Calculated properties

Formula  Symmetry  Case  Theory  Result  measured
VSi2C3  P3m1  under an applied pressure of 6 GPa  DFT (PBEsol)  density of electronic states g(E) within roughly 0.4 eV on either side of the Fermi level 0.244 states/eV per atom  -
La2TaNbO8  C2  biaxially strained by -1.6% in the (100) plane  DFT (r2SCAN)  effective mass of electrons 3.08 m0  -
C2H6Cl5SeTa  Cmc21  -  PBE0  theoretical direct gap E_g,dir 3.971 eV  -
NaCrS2 (sodium chromium disulfide)  P-3m1  -  HISS  largest single-site spin moment (m_max) 2.981 μ_B  NaCrS2 (R-3m): ordered moment = 2.48 μB (for Cr, powder neutron diffraction)